Calculated properties

We ran MPB, on r2SCAN with the gap of HSE06 on Hf4TiSn3O16 (hafnium titanium tin oxide) (P2) and found that its minimum wavelength for anomalous GVD in a waveguide is 569 nm.

When PbBi2MgTi2O9 (Cm) is calculated with hybrid DFT (HSE06), the calculated minimum vertical gap between the valence and conduction bands is 4.12 eV, the calculated energy gap including spin-orbit interaction is 2.94 eV, the calculated density is 7.23 g/cm3 and the energy above the convex hull of competing phases is 27 meV/atom.

When CaPb3Se3S (Pm-3m) is calculated with r2SCAN+rVV10, the calculated density is 7.00 g/cm3, the energy above the convex hull of competing phases is 50 meV/atom and the cohesive energy (E_coh) is 3.91 eV/atom.

When Ti6Ga2O (titanium gallium oxide) (Fm-3m) is calculated with DFT (r2SCAN), the lattice thermal conductivity along the most conductive direction at 300 K (BTE, r2SCAN) is 12.89 W/m-K.